- orthorhombic TaNbP2 (No. 44): RPBE V/N 16.1 A^3/atom